Crystal & System & Theory & Mean Bader charge of Hf [e] & Mean Bader charge of Zr [e] & Mean Bader charge of O [e] \\
\hline
oxygen-deficient ferroelectric o-phase Hf$_{0.5}$Zr$_{0.5}$O$_{2}$ (Pca2_1), uncompensated, O-site vacancy fraction 6.25% & zero stress, one Hf$_{16}$Zr$_{16}$O$_{60}$ special quasirandom structure (SQS) & r2SCAN+rVV10 & 2.69 & 2.42 & -1.36 \\